Calculated properties

## an O vacancy near the interface of GeO2 on Ge(001), 2.1 Å into the amorphous GeO2 from interface 1, total charge 0, reaction: Ge-Ge + H2O → Ge-OH + H-Ge
r²SCAN+rVV10 results
remark: one path at one site in one model; r2SCAN's zero-point terms may not suit the hybrids; not checked against measurements
E_TS relative to neutral site + H2O(g): 1.27 eV

## vacant O site near the amorphous SiO2/monolayer MoS2 interface, 3.2 Å into the amorphous SiO2 from interface 1, total charge 0, reaction: Si-Si + H2O → Si-OH + H-Si
HISS results
remark: one path at one site in one model; an end point may not be fully relaxed; may include a change elsewhere in the stack; not checked against measurements
E_TS relative to neutral site + H2O(g): 0.96 eV
ΔE_FS vs. neutral site + H2O(g): -1.68 eV